Compound, Space group, Case, Theory, Remark, Result, measured
Ga4TeSe2S, P3m1, -1.5% biaxial strain in the (0001) plane, HSE06, -, calculated Eg^dir 1.352 eV, -
WMoSe2Te2, P-6m2, -1.5% biaxial strain in the (0001) plane, PBE+D3(BJ), without LO-TO splitting, ω_max(Γ) 341 cm⁻¹, -
L10 AuPd, P4/mmm, -, PBE, doubtful, DOS near EF (about ±0.2 eV) 0.669 states/eV per atom; avg. Fermi velocity vF 5.046 10⁵ m/s, -
indium aluminum oxide (InAlO3), I4/mcm, -, MACE-MPA-0 (machine-learned potential), -, enthalpy of formation -2.25 eV atom⁻¹, -
calcium lead titanium oxide (CaPbTi2O6), P4mm, +1.2% axial strain in the [110] direction, PBEsol, -, a 3.873 angstrom; lattice constant c 8.030 angstrom; ρ 6.053 g/cc; mean nearest-neighbour distance 2.001 angstrom; minimum first-shell distance around Pb 2.565 angstrom; distance from lead to the furthest atom in its first coordination sphere 2.779 angstrom, -
niobium aluminum carbide (Nb5Al2C3), R-3m, -, SevenNet-l3i5 (machine-learned potential), -, c44 80.88 GPa, -
Mg3O2Se, P-3m1, on the lattice of Mg3O2S, HSEsol, -, calculated energy gap 0.00 eV, -
InGa3N4, Pm-3m, -, GFN1-xTB (tight binding), -, compression modulus 116 GPa, -
PbGeBr2I2, R-3m, -, rev-vdW-DF2, -, volume 35.6 Å³/atom, -
AlN, F-43m, -, PET-OMat-S+D3(BJ) (machine-learned potential), -, arithmetic mean of the Voigt and Reuss shear moduli 126.8 GPa; VRH-averaged elastic modulus E 313.7 GPa; c11 297.2 GPa; c12 149.1 GPa; c44 181.9 GPa; ν (Hill average) 0.237, "AlN (P63mc): shear modulus = 137 GPa (ceramic, 298 K); AlN (hexagonal, P63mc): Poisson's ratio = 0.25 (ceramic); AlN (phase not stated): Young's modulus = 320 GPa (298 K, sintered engineering ceramic, bending)"
AlB2Sb3, P3m1, -, rVV10, -, volume 20.7 Å³/atom, -
lutetium aluminum niobium oxide (Lu4AlNbO10), Cc, "-3.6% biaxial strain parallel to (100), zero out-of-plane strain", PBE, doubtful, effective mass of electrons 4.79 m₀, -
CoLa2SiO6, P4/mmm, lattice parameters set to La2CoTiO6 values, PBEsol, doubtful, largest on-site spin moment 1.590 Bohr magnetons, -
Hg2SSe, R3m, -, PET-OMat-S (machine-learned potential), -, minimum optical phonon frequency ω_min at the Γ point (imaginary modes negative) 23.92 cm⁻¹, -
tetragonal TiBaO3, -, biaxially strained by +0.8% in the (110) plane, LDA, -, "elastic strain energy 1.577 meV atom⁻¹; average in-plane normal stress (+ tensile, − compressive) 2.498 GPa", -
yttrium lutetium aluminum oxide (YLuAl2O6), P-3m1, biaxially strained by +1.6% in the (10-10) plane, mBJ, -, hole eff. mass (directional harmonic avg.) 1.701 m₀, -
yttrium lanthanum chloride (YLaCl6), P-6, biaxially strained by +1% in the (0001) plane, HSE03, -, calculated energy gap 5.22 eV, -
MoSSe, -, "two-dimensional (2D) nanosheet, +2% equibiaxial in-plane strain", vdW-DF-cx, -, effective mass of electrons 0.49 m₀, -
LiBiHf2O6, I-42m, -, MACE-MPA-0 (machine-learned potential), -, enthalpy of formation -2.77 eV atom⁻¹, -
ZnCdSi2O6, R3, -, HSE06@PBE, -, calculated Eg^dir 4.900 eV, -
Pb4S3Se, Cmmm, biaxially strained by -1.5% in the (001) plane, PBE, -, a 8.445 angstrom; cell parameter along the b axis 11.94 angstrom; lattice constant c 4.335 angstrom; ρ 7.625 g/cc; mean nearest-neighbour distance 2.976 angstrom; minimum first-shell distance around Se 3.026 angstrom, -
YScTi2O6, P-3m1, -, PBE, -, DOS near EF (about ±0.2 eV) 0.479 states/eV per atom; spin polarization near the Fermi level 58.03 %; largest on-site spin moment 0.337 Bohr magnetons, -
MgZn3O4, Pm, -, MACE-MPA-0 (machine-learned potential), -, volume 12.3 Å³/atom, -
niobium arsenide (NbAs), I4_1md, -, r2SCAN, -, enthalpy of formation -0.80 eV atom⁻¹, -